Simulation summary

Formula  System  Method  Remark  log10 of the net turnover frequency in s⁻¹ at 150 °C, neglecting competing reactions  log10 of the net turnover frequency in s⁻¹ at 250 °C, neglecting competing reactions  log10 of the net turnover frequency in s⁻¹ at 350 °C, neglecting competing reactions
methylated amorphous SiO2 (a model of SiOCH), with 2.8 Si-CH3 and 1.4 OH per nm²  reaction O-H* + Ru(cymene)(chd) → O-Ru(chd)(cymene·H)* (Ru(cymene)(chd) = (1,3-cyclohexadiene)(p-cymene)ruthenium) at a full inhibitor layer of bis(dimethylamino)dimethylsilane (bound by SiMe2(NMe2)2 + H* → SiC4H12N* + C2H7N; 0.7 per nm²), 1.45 nm² cell, gas at 10 Pa  transition-state theory on optB88-vdW//r²SCAN+rVV10  not checked against measurements; an unconfirmed saddle; one patch of a glass that a learned potential made; the product can fall back, so it assumes a further step that takes 1 s; the slab may have a lower form; with estimated vibrations  -15.8  -15.9  -15.9
amorphous Si3N4 with surface densities of 4.3 NH2 and 4.3 NH per nm²  reaction RuO4 → RuO4* (in which the surface's Si-N bond parts) at a full inhibitor layer of benzenethiol (bound by PhSH + NH2* → C6H5S* + NH3; 3.4 per nm²), 1.16 nm² cell, gas at 10 Pa  transition-state theory on rev-vdW-DF2//r²SCAN+rVV10  not checked against measurements; from a constrained structure, not a true saddle; its edge-sharing tetrahedra may be unusually reactive; one patch of a glass that a learned potential made; the final products' energy is unknown; the slab has a lower form; with estimated vibrations  -33.3  -26.8  -22.3
amorphous Al2O3 with 7.2 OH/nm²  reaction O-[C3H9Si]* + Ru(EtCp)2 → O-Ru(EtCp)* + [C3H9Si]EtCp (Ru(EtCp)2 = bis(ethylcyclopentadienyl)ruthenium) at a full inhibitor layer of (dimethylamino)trimethylsilane (bound by SiMe3(NMe2) + H* → SiC3H9* + C2H7N; 2.7 per nm²), less one molecule per cell,, 1.11 nm² cell, gas at 10 Pa  transition-state theory on HSE06-D3(BJ)//r²SCAN+rVV10  not checked against measurements; one patch of a glass that a learned potential made; the slab has a lower form; with estimated vibrations  -39.6  -31.4  -26.0
clean ruthenium (0001) surface  reaction Ru(tmm)(CO)3 → C7H5O3Ru* + H* (by C-H scission; Ru(tmm)(CO)3 = tricarbonyl(trimethylenemethane)ruthenium) at a full inhibitor layer of acetylacetone (enol) (bound by Hacac → C5H7O2* + ½ H2; 2.5 per nm²), 1.57 nm² cell, gas at 10 Pa  transition-state theory on rev-vdW-DF2//r²SCAN+rVV10  not checked against measurements; assumes that the H is carried off; with estimated vibrations  -17.4  -14.3  -12.2